With DFT (r2SCAN), we obtain for an O atom (bonded to 4 In; 2.67 Å from the defect) at an O vacancy (charge +2; the missing O was bonded to 2 In and 2 Zn; nearest metals Zn at 1.9 Å, In at 2.2 Å, In at 2.3 Å, Zn at 2.5 Å and In at 3.6 Å) in amorphous In-Ga-Zn oxide (In:Ga:Zn = 3:1:2) (remark: not checked against measurements; a learned potential made the glass; without the cell's charged background, about 0.2 eV higher per unit of positive charge; with the core hole its sign may differ) an initial-state oxygen 1s core-electron binding energy minus its mean value in the film without defects of 0.20 eV and an initial-state contribution to the O 1s binding energy shift, referenced to the same atom with no defect present of 0.50 eV.

Calculations on adsorbed AlH2Br on W(110) with optB88-vdW//rev-vdW-DF2 (remark: the same calculation in rev-vdW-DF2 missed its lab check; some starts fell apart, so it may be short-lived) yield a chemisorption or physisorption energy (negative if bound) of -3.29 eV and a formation energy relative to Al(s), HBr(g) and H2(g) of -3.67 eV.

With RPBE//rev-vdW-DF2, we obtain for CH2CH2OH adsorbed on Pt(111) (remark: the same calculation in rev-vdW-DF2 missed its lab check) an E_form (ref. CH4(g), H2O(g), H2(g)) of 2.55 eV.

Calculations on ZrO2:Ti (Pca2₁, Ti on 3.12% of cation sites) (unstressed, one Zr31TiO64 special quasi-random structure, single-domain, long axis labelled 1, positive 3 along the polarization relative to the fluorite parent phase) with DFT (r2SCAN) (remark: not checked against measurements) yield a 33 component of the piezoelectric stress tensor e of -1.77 C/m², a 31 component of the piezoelectric stress tensor e of -2.60 C/m², a 32 component of the piezoelectric stress tensor e of -2.27 C/m², a 15 component of the piezoelectric stress tensor e of -0.44 C/m² and a 24 component of the piezoelectric stress tensor e of 0.68 C/m².